## bare molybdenum(110), NH3 adsorbed, 1.12 nm² cell
r2SCAN+rVV10 results
closest N···Mo contact, N of the molecule to Mo of the surface: 2.29 Å
Bader charge of the adsorbate: 0.06 e